Calculated properties

GeSi3C4 [Cm] / AM05 / cell volume per atom: 10.8 Å³/atom
Sr2TiCoO6 [P4/mmm], +3% uniaxial strain along [001] / DFT-LDA (remark: doubtful: the k-mesh, or the interpolation on it, may be too coarse) / magnetic moment: 0.17 μB per atom
InGaPSb [R3m], uniaxial [11-20] strain of +1.5% / DFT (PBE) / cell volume per atom: 28.9 Å³/atom
Ge3SSeTe [P3m1], -2.25% biaxial strain in the (11-20) plane, other dimensions held / HSE06@PBE / theoretical direct gap Eg,dir: 0.729 eV